At the r²SCAN on HSE06 geometries level, Mo on Zn's site in wurtzite ZnO [P63mc] (charge +2, spin 1, about C3v symmetry, nucleus: Zn with 4 O at 1.93 to 2.05 Å, 3.36 Å from the atom with the most spin, mean of 6 alike) shows a quadrupole coupling eQVzz/h of ⁶⁷Zn of 19.7 MHz and a net spin on the atom (in its Voronoi cell) of 0.003 electrons.